Calculated properties

Task: estimate the hybrid DFT (HSE06) result for In substituting for Zn in Hf3ZnO (space group Cmcm) (1 in 6).
Answer: substitution energy 0.33 eV

Q: What does r²SCAN+D3(BJ) give for a sheet of Mo2ReSSe5 (space group Cm) (2 layers)?
A: The cleavage energy is 0.51 J/m2.

Q: What does DFT (r2SCAN) give for a (0 1 0)-oriented gadolinium pyrosilicate surface (space group P21/c) (11.0 Å film)?
A: The net moment is 1.27 μB/atom.

Q: What does mBEEF give for a (0 0 1)-oriented AgLaSe3Sr surface (space group P21/m) (9.7 Å film)?
A: The ionization energy is 5.15 eV.